compound	symmetry	theory	result
AcS₄Tl₂Y	#10	r²SCAN+rVV10	effective mass of electrons 1.20 m_e
ClOTl₃	#194	r²SCAN+rVV10	splitting of the top two valence bands 0.30 eV
BrF₄LiU	#12	r²SCAN+U	magnetic moment per atom 0.00 Bohr magnetons per atom
CaAcZn2	Fm-3m	r2SCAN	imaginary dielectric function ε2 (interband only) at 3 eV 5.2; imaginary dielectric function ε2 (interband only) at 5 eV 3.2